Simulation summary

VZn6 [Fm-3m, no. 225] by r²SCAN -> Re(ε) at 633 nm 2.6, ε2 at 633 nm 14
Ba3Rh3In [Cmcm, no. 63] by r²SCAN -> Re(ε) at 633 nm 2.1, ε2 at 633 nm 18
In4I4Br [C2/m] by r²SCAN+rVV10 -> Re(ε) at 633 nm 8.1, ε2 at 633 nm 0.53
TiFe4Ga [F-43m] by r²SCAN -> Re(ε) at 633 nm 3.2, ε2 at 633 nm 28